{"formula": "cubic AgTlGeF6", "sg": "F-43m", "xc": "DFT (PBEsol)", "unit cell dimension a [Å]": 8.464}
{"formula": "tetragonal silver indium sulfide", "case": "Te_{S} center, on 1 of 16 sublattice sites", "xc": "hybrid DFT (HSE06)", "unit cell dimension a [Å]": 5.955, "c [Å]": 11.43, "mean distance between the dopant and its 4 nearest neighbours [Å]": 2.760, "ΔV/V (per-atom volumes) [%]": 2.017}
{"formula": "monoclinic La6PS5", "sg": "C2/m", "xc": "DFT (r2SCAN)", "unit cell dimension a [Å]": 7.244, "unit-cell parameter b [Å]": 12.56, "c [Å]": 7.239, "ρ [g/cm^3]": 5.483, "average nearest-neighbor distance [Å]": 2.941, "mean interatomic distance between phosphorus and its 6 nearest neighbouring atoms [Å]": 2.930}
{"formula": "tetragonal Nb-V-Pd compound Nb2VPd9", "sg": "P4/mmm", "case": "Ti_{Nb} center, on 1 of 4 sublattice sites", "xc": "DFT (r2SCAN)", "unit cell dimension a [Å]": 3.921, "c [Å]": 11.79, "mean distance between the dopant and its 12 nearest neighbours [Å]": 2.763, "ΔV/V (per-atom volumes) [%]": -0.619}